When RbBeCl3 [C2/m] is calculated with diffusion Monte Carlo on cohesion (with LDA's fixed nodes, against r²SCAN+rVV10), the change in cohesive energy on going from DFT to diffusion QMC is -0.08 eV per atom. When tetragonal triberyllium diphosphide [I4_1/acd] is calculated with diffusion Monte Carlo on cohesion (with LDA's fixed nodes, against r²SCAN+rVV10), the change in cohesive energy on going from DFT to diffusion QMC is -0.53 eV per atom.